Simulation summary

formula & symmetry & case & theory & remark & result \\
\hline
AlTa & P6_3/mmc, hexagonal & neutral point defect V(Ta), 36-atom cell & SCAN+rVV10 & - & density of states N(E) averaged over approximately EF ± 0.4 eV 0.581 states/eV per atom \\
(11-20) AuPSr surface & P-6m2, hexagonal & 8.5 Å film & MS1 & - & electron affinity 3.04 eV \\
(001) AsPd2Se surface & P2_1/c, monoclinic & 11.4 Å film & HSE06 & - & density of states N(E) averaged over approximately EF ± 0.2 eV 0.324 states/eV per atom \\
MgPd2Cu & Fm-3m & (110) surface, 10.7 Å film & r2SCAN & - & electron work function 4.29 eV \\
F3Pb & Fm-3m, cubic & - & PET-MAD-S 1.6 (machine-learned potential) & - & average volume per atom 23.1 A^3/atom \\
Cl2HTl & P2_1/m, monoclinic & atomically thin sheet, 2 layers & HISS+SOC & - & VBM depth below vacuum 7.66 eV \\
CuTa2W & - & slab model of the (110) surface, about 9 Å thick & r2SCAN & - & calculated E_gap 0.00 eV \\
CuSc3 & Pnma, orthorhombic & - & r2SCAN+D3(BJ)-ATM & - & average volume per atom 20.5 A^3/atom \\
(110) Al4V5 surface & I4/mmm, tetragonal & 6.1 Å film & r2SCAN & - & mean nearest-neighbor separation 2.572 angstrom; film thickness (nucleus to nucleus) 4.007 angstrom; shortest nearest-neighbor distance 2.501 angstrom \\
AsCaZn & C2/m, monoclinic & - & TM & - & electron effective mass 0.39 m₀ \\
RhSnY2 & P2_1/m, monoclinic & - & PET-MAD-S 1.6 (machine-learned potential) & - & lowest zone-center optical phonon frequency (negative if imaginary) 61.33 cm⁻¹ \\
MgO4SiZn & C2/m, monoclinic & point defect Ge(Si), 1 in 4 & HSE06 & - & calculated largest eigenvalue gap in the neighborhood of the Fermi level 4.864 eV; calculated gap between the highest occupied and lowest unoccupied levels 4.864 eV \\
AgCoTi4 & P4/mmm, tetragonal & - & MACE-MPA-0 (machine-learned potential) & - & average volume per atom 15.8 A^3/atom \\
Au15AgIn4 & P4/mmm & neutral Au-on-In antisite (site 1 of 2), 40-atom cell & PBEsol & - & density of states N(E) averaged over approximately EF ± 0.4 eV 0.317 states/eV per atom \\
AgGa5Mg4 & P4/mmm, tetragonal & - & PET-MAD-S 1.6 (machine-learned potential) & - & compression modulus 58 GPa \\
ordered CdSe0.75Te0.25 & P3m1, trigonal & neutral point defect Cd(i), 48-atom cell, from the pure elements & r2SCAN-L & doubtful: it includes the strain energy of another functional's geometry & formation energy E_f 1.61 eV \\